Simulation summary

Calculations on an ordered monolayer of the carboxylic acid C13H26O2 (R-COOH → RCOO* + H*, R = dodecyl, H* on a surface anion) on pristine (0001) face of the α polymorph of Al2O3 (packing density 2.56 molecules/nm², 1 per supercell) with rev-vdW-DF2 yield a number of gauche bonds in the tails of 0 per cell, a mean number of bonds to the surface of 1 per molecule and a bond length from the molecule's O to the surface's Al of 1.79 Å.